Ti3ZnAl2 (Cmmm) was studied in r²SCAN (remark: metallic, and in good metals electrons carry most of the heat), where its Wiedemann–Franz electronic thermal conductivity at room temperature equals 29 W/(m K), its Pugh's ratio B/G equals 1.49, its vl equals 6.88 km/s, its transverse sound velocity equals 4.09 km/s, its Debye velocity equals 4.53 km/s, its Debye temp. equals 536 K and its κph,min equals 1.3 W/(m K).
Within r²SCAN, Y3MgIn2 (Cmmm) (remark: metallic, and in good metals electrons carry most of the heat) is found to have a Wiedemann–Franz electronic thermal conductivity at room temperature of 22 W/(m K), a Pugh's ratio B/G of 1.80, a vl of 4.30 km/s, a transverse sound velocity of 2.43 km/s, a Debye velocity of 2.71 km/s, a Debye temp. of 270 K and a κph,min of 0.57 W/(m K).